Q: What does r²SCAN give for Ac2O2S (P-3m1, no. 164)?
A: The average QTAIM atomic volume of Ac is 23.2 Å³, the average QTAIM atomic volume of O is 16.5 Å³ and the average QTAIM atomic volume of S is 31.3 Å³.

Task: estimate the r²SCAN result for TiNbSn4 (I4/mcm).
Answer: bulk modulus K 94 GPa

Task: estimate the HSE06 result for AgCuPd2F8 (P-1, no. 2).
Answer: maximum magnitude of the atomic-sphere moment μ(Cu) 0.82 Bohr magnetons, maximum magnitude of the atomic-sphere moment μ(Pd) 0.43 Bohr magnetons and maximum magnitude of the atomic-sphere moment μ(F) 0.10 Bohr magnetons

Task: estimate the r²SCAN result for Li3NpS3 (R-3, no. 148).
Answer: m_e* 9.60 m_e

Task: estimate the r²SCAN result for Rb2SeO4 (Pnma, no. 62).
Answer: hydrostatic pressure coefficient of the energy gap 105 meV/GPa, theoretical bandgap volume deformation potential α_V -2.83 eV, theoretical a_V (lowest direct gap) -2.83 eV and bulk modulus −V(∂P/∂V) 27.0 GPa

Task: estimate the r²SCAN result for PdCu5 (Amm2, no. 38).
Answer: Drude plasma frequency 6.87 eV, square root of the mean-square Fermi velocity 8.47 ×10⁵ m/s, ρλ 9.16 ×10⁻¹⁶ Ω m², smallest principal plasma frequency 6.65 eV, ħω_p (max) 7.05 eV and resistivity–mean free path product along the best axis 8.90 ×10⁻¹⁶ Ω m²

Q: What does r²SCAN give for LaBi2O6 (P-31m, no. 162)?
A: The lightness in the CIE L*a*b* color space is 47, the a* coordinate in CIELAB color space is -3, the CIE 1976 b* coordinate is -5 and the chroma (C*_ab) is 6.

Task: estimate the HSE06 result for Nd7S6Cl9 (P2/c, no. 13) (remark: 4f levels left out).
Answer: theoretical bandgap 2.98 eV

Q: What does r2SCAN+rVV10 give for C11H14ClNOS (P21)?
A: The occupation n_2p per C atom is 2.9, the normalized first moment of the occupied C 2p projected density of states about the VBM is -4.75 eV, the occupation n_1s per H atom is 0.7, the normalized first moment of the occupied H 1s projected density of states about the VBM is -4.97 eV, the occupation n_2p per O atom is 4.8 and the normalized first moment of the occupied O 2p projected density of states about the VBM is -2.80 eV.

Q: What does r2SCAN+U give for SrMg30TiO32 (P4/mmm, no. 123)?
A: The E above hull is 62 meV per atom and the mass per unit volume is 3.71 g/cm^3.

Q: What does r²SCAN give for Ni5GeAs (P4/mmm, no. 123)?
A: The ΔH_f is -0.24 eV per atom.

Q: What does r2SCAN+rVV10 give for Tl2Sn3Se6 (C2/m, no. 12)?
A: The reflectivity at 450 nm is 37 %, the reflectivity at 550 nm is 35 %, the reflectivity at 633 nm is 33 % and the reflectivity at 650 nm is 33 %.

Task: estimate the r2SCAN+rVV10 result for C4H6N2O6 (P-1).
Answer: ΔE(VB1–VB2) 0.26 eV

Task: estimate the r²SCAN result for ZrTiNb14 (Cmmm, no. 65).
Answer: bulk resistivity times mean free path along the axis where the product is largest 8.65 ×10⁻¹⁶ Ω m²

Task: estimate the r²SCAN result for ZnPH (Cc, no. 9).
Answer: ΔH_f -0.14 eV per atom

Task: estimate the r²SCAN result for L10 MnIr (P4/mmm, no. 123).
Answer: occupation n_3d per Mn atom 5.6, E_F-referenced center of mass of the occupied Mn 3d partial DOS -3.14 eV, occupation n_5d per Ir atom 8.0 and E_F-referenced center of mass of the occupied Ir 5d partial DOS -3.42 eV

Q: What does r²SCAN give for KB6 (Pm-3m, no. 221)?
A: The volume-normalised absorption cross-section of a small spherical particle in water over 400–700 nm is 11 μm²/μm³ and the volume-normalised absorption cross-section of a small spherical particle in water over 700–1350 nm is 39 μm²/μm³.

Q: What does r2SCAN+U give for ScNpO4 (Cmmm)?
A: The net magnetic moment μ is 0.00 μ_B/atom.

Task: estimate the r2SCAN+rVV10 result for BaAgInTe3 (P21/m, no. 11).
Answer: shear modulus 17.9 GPa, elastic modulus 45.9 GPa, Poisson's ratio σ 0.28, mass per unit volume 6.36 g/cm^3, bulk modulus −V(∂P/∂V) 33.7 GPa and universal elastic anisotropy index 0.54

Q: What does r2SCAN+rVV10 give for CsSbS2 (P21/c, no. 14)?
A: The electron DOS effective mass is 1.7 m_e, the N_c at room temperature is 5.6e+19 cm⁻³, the energy difference between the first and second conduction bands is 0.23 eV, the effective mass of holes is 2.0 m_e, the valence band DOS mass is 4.0 m_e and the effective density of states for holes at room temperature is 2e+20 cm⁻³.

Task: estimate the r2SCAN+rVV10 shifted to the HSE06 gap result for C15H10Br4N2 (P-1, no. 2).
Answer: refractive index at 589 nm in a direction 55° from the a axis 1.79, refractive index at 589 nm in a direction 35° from the a axis 2.01 and refractive index at 589 nm at 14° to the c axis 2.02

Q: What does r2SCAN+U give for Cs2BaCo2O6 (C2/m)?
A: The ΔH_f is -1.50 eV per atom.

Q: What does r2SCAN+rVV10 give for Ba2Sn3S8 (C2/m, no. 12)?
A: The ΔH_f is -1.10 eV per atom.

Task: estimate the r²SCAN result for BaZnAsO (P-3m1, no. 164).
Answer: zz component of the O electric-field-gradient tensor in its principal axis system 5.52 ×10²¹ V/m², EFG asymmetry parameter η at the O site 0.00, magnitude of e²qQ/h at the O site 3.41 MHz and highest zero-field quadrupole resonance frequency of the O nuclei 1.02 MHz

Task: estimate the r2SCAN shifted to the HSE06 gap result for Li2Sr2Al(PO4)3 (P21/c, no. 14).
Answer: photon energy hν at the 1 per micron onset of direct absorption 8.19 eV, theoretical optical absorption onset relative to E_g 0.77 eV, photon energy hν at the 10 per micron onset of direct absorption 8.77 eV, α_dir(589 nm) 0.00 per μm and η_max of an ideal 0.5 μm thick solar cell (direct transitions only) 0.0 %

Task: estimate the r²SCAN result for Mg4Ag (I4/mmm).
Answer: zz component of the Ag electric-field-gradient tensor in its principal axis system 1.23 ×10²¹ V/m² and EFG asymmetry parameter η at the Ag site 0.01

Q: What does r²SCAN give for C21H48N3NaZn (P1)?
A: The non-SOC r2SCAN band gap is 3.24 eV.

Q: What does r²SCAN give for CoIr (Pnma)?
A: The net magnetic moment μ is 1.04 μ_B/atom.

Task: estimate the r²SCAN result for Ag2MnSiS4 (I-42m, no. 121).
Answer: E(VB) − E(VB−1) in the spin channel of the valence-band maximum 0.01 eV

Task: estimate the r2SCAN shifted to the HSE06 gap result for BaReH9 (Cmcm, no. 63).
Answer: refractive index for 589 nm light polarised parallel to the a-axis 1.94, refractive index at 589 nm for light polarized along b 1.95 and RI at 589 nm (along c) 1.98

Task: estimate the r²SCAN result for Ti2RhSi2 (P4/mbm, no. 127).
Answer: average QTAIM atomic volume of Ti 10.4 Å³, average QTAIM atomic volume of Rh 20.7 Å³ and average QTAIM atomic volume of Si 15.6 Å³

Task: estimate the r²SCAN result for Ba7Ge3N2 (Cmmm, no. 65).
Answer: bulk resistivity times mean free path along the axis where the product is largest 337 ×10⁻¹⁶ Ω m²